Calculated properties

We ran PBEsol+DMFT on the point defect Lu_{Ti} in cubic TiRh₃ (Pm3̄m, no. 221) (25% Lu-doped) and found that its long-time d-shell moment in the paramagnet (maximum over sites) is 0.086 μ_B and its largest instantaneous d-shell magnetic moment is 1.545 μ_B.
When the point defect Cr_{Mg} in geikielite (magnesium metatitanate) (R3̄, no. 148) (sublattice concentration 1/14) is calculated with BEEF-vdW, the total spin moment m_s of the cell is 4 μ_B and the largest local magnetic moment (spin contribution) is 3.049 μ_B.
When monoclinic Ag₂HgSiS₃Se (Cm, no. 8) is calculated with WC (remark: doubtful: it includes the strain energy of another functional's geometry), the formation energy per atom is -0.32 eV per atom.
When the (110) surface of Ir3Co4Pt (P4mm) (5.6 Å film) is calculated with r2SCAN meta-GGA, the WF is 5.12 eV.
We ran SOGGA on the (0001) facet of hexagonal MgNi₃ (P6₃/mmc, no. 194) (t_film = 4.1 Å) and found that its theoretical electronic band gap is 0.00 eV.
When hexagonal NiSn (P6/mmm, no. 191) is calculated with r2SCAN meta-GGA, the average DOS within approximately ±0.2 eV of the Fermi level is 0.598 states/eV per atom.
We ran AM05 on orthorhombic Sr₂Ag₃ZnAl₄ (C222, no. 21) and found that its average DOS within approximately ±0.4 eV of the Fermi level is 0.463 states/eV per atom.
When a free-standing 2D crystal of monoclinic VSnSSe₃ (Pm, no. 6) (1-layer) is calculated with r²SCAN+D3(BJ), the average DOS within approximately ±0.2 eV of the Fermi level is 0.342 states/eV per atom, the degree of spin polarisation around E_F is 57.13 % and the largest local magnetic moment (spin contribution) is 1.295 μ_B.
We ran r²SCAN+rVV10 on a vanadium dopant on a Mo site (next to 6 Se) in trigonal NbMo₃Se₄Te₄ (P3m1, no. 156) (sublattice concentration 1/9) and found that its substitution energy is -0.12 eV.
We ran DFT (PBEsol) on the (010) facet of orthorhombic ordered Sn₀.₂₅Si₀.₂₅Ge₀.₅ (Pmc2₁, no. 26) (film thickness: 14.2 Å, termination: H) and found that its VBM depth below vacuum is 4.16 eV.
When a (001) film of Fe2Pt (about 11 Å thick) is calculated with DFT (PBEsol), the lattice parameter a is 3.687 Å, the cell length b is 3.687 Å, the ⟨d_NN⟩ is 2.542 Å and the separation of the outermost nuclei along the surface normal is 9.254 Å.
When rhombohedral Rh₂Pd₃ (R3̄m, no. 166) is calculated with PET-OMat-S (machine-learned potential), the minimum optical phonon frequency ω_min at the Γ point (imaginary modes negative) is 53.46 cm⁻¹.
We ran r²SCAN+D3(BJ) on a sheet of Sb4Se3Te3 (remark: doubtful) and found that its E_vac − E_CBM is 4.56 eV.
We ran HSE06 hybrid DFT on a free-standing 2D crystal of matlockite-type PbFI (1-layer) and found that its VBM depth below vacuum is 7.17 eV.
When trigonal RhPCl₂ (P3m1, no. 156) is calculated with HSE06+D3, the lattice parameter a is 3.465 Å, the c-axis lattice parameter is 7.701 Å, the mass per unit volume is 4.247 g/cm3, the ⟨d_NN⟩ is 2.195 Å and the mean interlayer spacing ⟨d⟩ is 7.701 Å.
When the (010) facet of monoclinic Ga₆PAs₅ (Cm, no. 8) (t_film = 17.9 Å) is calculated with PBEsol+D3(BJ) (remark: doubtful: it includes the strain energy of another functional's geometry), the γ_surf is 0.99 J/m^2.
When Co substituting for Li (site 3 of 3) in β-Li3TaO4 (C2/c) (1 in 12) is calculated with HSE06 hybrid DFT, the lattice parameter a is 8.537 Å, the cell length b is 8.528 Å, the c-axis lattice parameter is 9.298 Å, the mean dopant-site bond length (CN = 6) is 2.193 Å and the change in average atomic volume is 0.686 %.
When the point defect Mo_{Nb} (q = 0) (next to 4 Mo and 4 W) in tetragonal Nb₃W₂Mo (P4mm, no. 99) (supercell of 24 atoms) is calculated with HSE06 hybrid DFT, the average DOS within approximately ±0.4 eV of the Fermi level is 0.543 states/eV per atom.
When a (100) thin film of La₃Ir (around 11 Å in thickness) is calculated with HSE06 hybrid DFT, the average DOS within approximately ±0.2 eV of the Fermi level is 0.996 states/eV per atom.
We ran HSE06 hybrid DFT on the (110) facet of tetragonal BeZnTe₂ (I4̄2d, no. 122) (t_film = 4.1 Å) and found that its theoretical smallest valence-to-conduction band gap at the same k-point is 3.478 eV.
When a neutral Sb-on-Al antisite (next to 1 As and 3 Sb) in Ga3Al3AsSb5 (Pm) (24-atom cell, from the pure elements) is calculated with HSE06 hybrid DFT (remark: doubtful: it includes the strain energy of another functional's geometry), the energy of formation is 2.60 eV.
When the (010) facet of orthorhombic SrAg₂GaSn (Imm2, no. 44) (t_film = 9.0 Å) is calculated with HSE06 hybrid DFT, the theoretical electronic band gap is 0.00 eV.
We ran HSE06 hybrid DFT on tetragonal Nb₂CuSn (P4/mmm, no. 123) and found that its average DOS within approximately ±0.4 eV of the Fermi level is 0.342 states/eV per atom.
When the (001) facet of orthorhombic IrIn₂O₆ (Pnnm, no. 58) (t_film = 13.1 Å) is calculated with r²SCAN+D3(BJ)-ATM, the WF is 4.96 eV.